Computed values

crystal & space group & system & method & remark & result \\
\hline
Ir₃MnCa₂(011̄2) & No. 166 & terminated by MnIr over Ca & DFT (r2SCAN) & - & WF 3.95 eV \\
UNi4In & F-43m & - & DFT (r2SCAN) & - & net μ_spin (SOC) 0.53 μB per formula unit \\
Cu & No. 225 & Nᵢ migration, fcc & DFT (r2SCAN) & - & 3D migration barrier 1.06 eV \\
C & No. 227 & Moᵢ migration, diamond-cubic, neutral charge state & DFT (r2SCAN) & At the highest saddle the closed shell isn't the lowest electronic state & 3D migration barrier 4.21 eV \\
(AgₓCu₁₋ₓ)₂CdSiS₄ (x = 0.25) & No. 31 & random-alloy phase & DFT (r2SCAN) & - & alloy mixing energy E_mix 7.6 meV/atom; regular solution parameter Ω 0.162 eV per shared site; density ρ 4.37 g/cm3; deviation from Vegard's law, (V − V_Vegard)/V_Vegard -0.2 % \\
Al₃LaCaO₇(100) & No. 4 & terminated by Ca over half a layer of La and 2 O, from the bulk band edges & DFT (r2SCAN) & - & IP 3.59 eV \\
Ti₃HfBa₄O₁₂(110) & No. 107 & terminated by half a layer of O over Ba₂Ti₂O₂ and, on the other side, terminated by half a layer of O over Ba₂HfTiO₂ & DFT (r2SCAN) & - & mean surface energy γ 1.30 J m⁻²; energy of occupied surface states above the valence band maximum 0.15 eV; average tensile surface stress (τ11 + τ22)/2 -0.2 N/m \\
CuHoS₂(100) & No. 62 & terminated by CuS over Ho, from the bulk band edges & hybrid DFT (HSE06) & 4f levels left out & CBM depth below vacuum 4.16 eV \\